Calculated properties

We ran PBEsol on C2 La6 N1 (C2/m) and found that its ΔH_f is -0.41 eV/atom.